Simulation summary

Compound	System	Method	Remark	Result
freestanding ZrO2 membrane with (100) faces and 2 cation layers, derived from the polar oIII polymorph (Pca2_1)	polar axis ∥ c, surface O-to-F exchange (2 F per O) at a coverage of 2 exchanged O per 26 Å² on each face	one-shot HSE06 on r2SCAN+rVV10 orbitals and geometries	not checked against measurements; the k-mesh can miss a band edge	ionisation energy (mean of both faces) 10.48 eV; electron affinity (mean of both faces) 4.26 eV; theoretical band gap (counting any surface states) 6.23 eV
unsupported (110) nanosheet comprising 8 cationic layers of m-HfO2 (P21/c)	each face losing 1 O per 38 Å² and gaining 2 Cl for every O lost	one-shot HSE06 on r2SCAN+rVV10 orbitals and geometries	not checked against measurements; the k-mesh can miss a band edge	ionisation energy (mean of both faces) 9.08 eV; electron affinity (mean of both faces) 3.73 eV; theoretical band gap (counting any surface states) 5.35 eV
unsupported (111) nanosheet comprising 5 cationic layers of m-Hf0.5Zr0.5O2 (P21/c)	alternating Hf/Zr layers, NH substituted for O at 2 site(s) per 49 Å² cell on each side	one-shot HSE06 on r2SCAN+rVV10 orbitals and geometries	this method missed its lab check; sensitive to the arrangement of H; the k-mesh can miss a band edge	ionisation energy (from the bulk band edge, mean of both faces) 7.04 eV
free-standing (100) film of 2 cation layers cut from body-centred tetragonal (P42/mnm) GaN	bare slab, Miller indices for a 5.5 × 5.5 × 3.2 Å cell	HSE06 on r2SCAN+rVV10 geometries	this method missed its lab check; the k-mesh can miss a band edge	ionisation energy (from the bulk band edge, mean of both faces) 6.09 eV
unsupported (001) slab of rutile SnO2 (space group P42/mnm) containing 7 cation layers	nothing adsorbed on either face	one-shot HSE06 on r2SCAN+rVV10 orbitals and geometries	this method missed its lab check; the k-mesh can miss a band edge	ionisation energy (from the bulk band edge, mean of both faces) 7.52 eV
a free-standing (0001) film of 6 cation layers cut from wurtzite (P63mc) AlN	2×2 cell, with 3 × (NH2⁻ added on the positive face and H⁺ added on the negative face) per 33 Å² cell	one-shot HSE06 on r2SCAN+rVV10 orbitals and geometries	not checked against measurements; sensitive to the arrangement of H; the k-mesh can miss a band edge	ionisation energy (polarization's positive face) 5.57 eV; ionisation energy (polarization's negative face) 4.01 eV; electron affinity (polarization's positive face) 2.37 eV; electron affinity (polarization's negative face) 0.82 eV; theoretical band gap (counting any surface states) 3.20 eV
a free-standing (100) film of 8 cation layers cut from rock salt (Fm-3m) MgO	2×2 cell, with 2 NH3 taken up on each face per 35 Å² cell	one-shot HSE06 on r2SCAN+rVV10 orbitals and geometries	this method missed its lab check; sensitive to the arrangement of H; the k-mesh can miss a band edge	ionisation energy (from the bulk band edge, mean of both faces) 4.33 eV
unsupported (101) slab of rutile TiO2 (space group P42/mnm) containing 6 cation layers	nothing adsorbed on either face	HSE06 on r2SCAN+rVV10 geometries	not checked against measurements; the k-mesh can miss a band edge	ionisation energy (mean of both faces) 7.70 eV; electron affinity (mean of both faces) 4.11 eV; theoretical band gap (counting any surface states) 3.59 eV
a free-standing (01-12) film of 4 cation layers cut from α (corundum, R-3c) Ga2O3	indexed on a 5.0 × 5.0 × 13.4 Å cell, bare	r2SCAN+rVV10	not checked against measurements; the k-mesh can miss a band edge	ionisation energy (mean of both faces) 6.96 eV; electron affinity (mean of both faces) 4.04 eV; theoretical band gap (counting any surface states) 2.91 eV
a free-standing (110) film of 7 cation layers cut from rock salt (Fm-3m) ZnO	bare	one-shot HSE06 on r2SCAN+rVV10 orbitals and geometries	not checked against measurements; it may have no barrier to the lower form; only metastable; the k-mesh can miss a band edge	ionisation energy (mean of both faces) 6.17 eV; electron affinity (mean of both faces) 4.58 eV; theoretical band gap (counting any surface states) 1.59 eV
a free-standing (01-12) film of 3 cation layers cut from α (corundum, R-3c) Al2O3	indexed on a 4.8 × 4.8 × 13.0 Å cell, bare	HSE06 on r2SCAN+rVV10 geometries	not checked against measurements; the k-mesh can miss a band edge	ionisation energy (face with the higher vacuum level) 8.51 eV; ionisation energy (face with the lower vacuum level) 6.58 eV; electron affinity (face with the higher vacuum level) 3.50 eV; electron affinity (face with the lower vacuum level) 1.58 eV; theoretical band gap (counting any surface states) 5.01 eV